First-principles data

* Si(001)-(2×1):H surface, apart from the reacting sites, reaction SiH2CH3* + H* → SiH2* + CH4(g) (elimination from an adsorbed fragment; the group's CH3 leaves with the other site's H) at the two atoms of one dimer (Si-SiH2CH3 and Si-H), 2.36 nm² cell: rev-vdW-DF2//r²SCAN+rVV10 (remark: not checked against measurements) ΔE_rxn (separated products, best site found) 1.07 eV
* amorphous SiO2 film surface with an areal OH density of 4.1/nm², reaction O-[C3H9Si]* + Ru(EtCp)(dmpd) → O-Ru(EtCp)* + [C3H9Si]dmpd (Ru(EtCp)(dmpd) = (2,4-dimethylpentadienyl)(ethylcyclopentadienyl)ruthenium) at a full inhibitor layer of (dimethylamino)trimethylsilane (bound by SiMe3(NMe2) + H* → SiC3H9* + C2H7N; 2.8 per nm²), less one molecule per cell,, 1.45 nm² cell: HSE06-D3(BJ)//r²SCAN+rVV10 (remark: not checked against measurements; one patch of a glass that a learned potential made; the slab has a lower form) reaction energy with the products still adsorbed, referenced to the separated reactants 2.05 eV